r2SCAN predicts that monoclinic CaLi6B8O16 [P2, #3] has a density of 2.95 g/cm³ and a cohesive energy of 6.03 eV/atom.